Calculated properties

According to PBEsol, La2In [P63/mmc] (+3% biaxial strain in the (0001) plane, other dimensions held) has a DOS near EF (about ±0.2 eV) of 1.610 states/eV per atom, a strain energy of 18.49 meV atom⁻¹ and an avg. in-plane stress (+ = tension) of 2.994 GPa.